Calculated properties

* Co2TcO4(OH)3 (R-3): r2SCAN+U+rVV10 E_form -1.31 eV per atom
* Li2CO3·H2O (C2/c, #15): HSE06+D3 E_form -1.69 eV per atom
* ordered PbSe0.5S0.5 (Amm2, #38): r2SCAN+rVV10 E_form -0.63 eV per atom
* Co2ZnGa4Ge (P-1, #2): rev-vdW-DF2 E_form -0.20 eV per atom
* MnNi2In2 (P-3m1, #164): DFT (r2SCAN) E_form -0.18 eV per atom
* Lu6Y6Ni2CuGa3Ge6 (P21/m): DFT (r2SCAN) E_form -0.75 eV per atom
* Y4N3 (R-3m, #166): r2SCAN+rVV10 E_form -1.72 eV per atom
* NiTh2S4 (P21, #4): r2SCANh E_form -1.95 eV per atom
* AuTlSb (Pna21, #33): r2SCAN+rVV10 E_form -0.10 eV per atom
* Ta15V2In2 (P4/mmm, #123): DFT (r2SCAN) E_form 0.03 eV per atom
* ordered Cd0.5Zn0.5SiN2 (Pc, #7): hybrid DFT (HSE06) E_form -0.72 eV per atom
* Cs2ZnGeSe4 (I-42m, #121): HSE06+D3 E_form -0.96 eV per atom
* K2NaAs (P63/mmc, #194): hybrid DFT (HSE06) E_form -0.42 eV per atom
* FeRuP (P-62m): DFT (r2SCAN) E_form -0.41 eV per atom
* Y3AsS3 (Pm-3m, #221): r2SCAN+rVV10 E_form -2.12 eV per atom
* Cs3Ti5O11 (P21/m, #11): DFT (r2SCAN) E_form -2.98 eV per atom